First-principles data

* SrAu4S3 (space group I4/m): r2SCAN V/N 27.0 Å^3/atom
* Cr5CoGa2 (space group P4/mmm): r2SCAN enthalpy of formation -0.05 eV/atom
* orthorhombic La₂V₂Ge₃ (space group Cmmm, orthorhombic): r2SCAN V/N 21.8 Å^3/atom
* orthorhombic GeIrO₄ (space group Cmmm, orthorhombic): r2SCAN V/N 10.0 Å^3/atom
* monoclinic La₅Ta₂O₁₂ (space group C2/m, monoclinic): r2SCAN energy gain of the lowest magnetic state found (collinear or noncollinear) over the trial's own order 0.0 meV per magnetic atom, stabilisation energy of non-collinear magnetic order at fixed crystal structure 0.0 meV per magnetic atom, energy gain of noncollinear order over the lowest collinear state 0.0 meV per magnetic atom, energy gain of noncoplanar order over the lowest coplanar or collinear state 0.0 meV per magnetic atom, stabilization energy of the lowest collinear or noncollinear state relative to the ferromagnet 9 meV per magnetic atom, magnetisation with non-collinear order allowed 0.00 T
* trigonal Zr₂CO₂ (space group P3̄m1, trigonal): r2SCAN+rVV10 volumetric mass density 6.35 g/cm3, energy above the lowest-energy combination of other phases 77 meV atom⁻¹, cohesive energy (E_coh) 7.69 eV/atom, density of states at the Fermi level 0.05 per eV per atom
* monoclinic MgB₁₂H₉ (space group C2/m, monoclinic): r2SCAN shear modulus 32 GPa, Young's modulus of elasticity 77 GPa
* orthorhombic Zr₂TiN₄ (space group Pnma, orthorhombic): r2SCAN magnetization M 0.00 μB per atom
* tetragonal TiWO₅ (space group P4/nmm, tetragonal): r2SCAN+rVV10 volumetric mass density 5.51 g/cm3, energy above the lowest-energy combination of other phases 97 meV atom⁻¹, cohesive energy (E_coh) 6.62 eV/atom
* Cd4AlPTe4 (space group P-421m): r2SCAN+rVV10 V/N 31.6 Å^3/atom
* orthorhombic CaSeO₄ (space group Cmcm, orthorhombic): r2SCAN volumetric mass density 3.34 g/cm3, energy above the lowest-energy combination of other phases 28 meV atom⁻¹, cohesive energy (E_coh) 4.45 eV/atom [lab value: CaSeO4 (tetragonal, I41/a): density 3.93 g/cm³]
* trigonal Zn₂SnSb₂Te (space group P3m1, trigonal): r2SCAN+rVV10 bulk modulus K 49 GPa